Simulation summary

Compound & Space group & Case & Theory & Remark & ²⁹Si isotropic hf coupling (A$_{xx}$ + A$_{yy}$ + A$_{zz}$)/3 [MHz] & Anisotropic part b of the silicon-29 hyperfine interaction (where A∥ = a + 2b) [MHz] \\
\hline
4H-silicon carbide & P6$_{3}$mc, #186 & substitutional boron impurity at the carbon site neighboring a substitutional aluminum impurity at the silicon site (B$_{C}$–Al$_{Si}$), 4H polytype, charge +1, spin 1/2, on the hexagonal site of Si and the quasi-cubic site of C, about Cs symmetry, nucleus: Si with 4 C at 1.88 to 1.89 Å, 4.74 Å from the atom with the most spin, mean of 2 alike & DFT-HSE06 & this charge is never the stable one; probably depends on the cell's size; rough, as it's sensitive to the k-mesh; the isotropic part lacks core polarization & 11.9 & -2.17 \\